Computed values

We ran GGA-PBEsol on cubic HfMoZn<sub>4</sub> [F-43m] and found that its lowest q = 0 optical phonon frequency ν<sub>opt</sub> (minus sign if imaginary) is 97.77 cm-1, its dimensionless electron–phonon coupling λ<sub>el</sub>-ph is 0.205 and its electronic mean free path at T = 300 K is 7.224 nm.
When monoclinic RbTl<sub>2</sub>TaO<sub>4</sub> [Cm] is calculated with HSE (remark: without LO-TO splitting), the highest-frequency Γ mode without LO–TO splitting is 861 cm-1.
When SnPb4Se4Te [R3m] is calculated with r2SCAN+rVV10, the average volume per atom is 29.5 A^3/atom.
When orthorhombic Rb<sub>2</sub>AuBi [Cmcm] (on the lattice of Rb2AgBi) is calculated with PET-OMat-S (machine-learned potential), the lowest q = 0 optical phonon frequency ν<sub>opt</sub> (minus sign if imaginary) is 21.78 cm-1.
When tetragonal GaPSe<sub>4</sub> [P-42c] is calculated with HSE06+D3, the average volume per atom is 28.8 A^3/atom.
We ran HSE on YZn2 [Imma] and found that its average volume per atom is 20.3 A^3/atom.
When Li2LaBiTe4 [P2/m] is calculated with HSE (remark: without LO-TO splitting), the highest-frequency Γ mode without LO–TO splitting is 199 cm-1.
We ran r²SCAN on Hf6NiGe2 [P-62m] and found that its average volume per atom is 18.9 A^3/atom.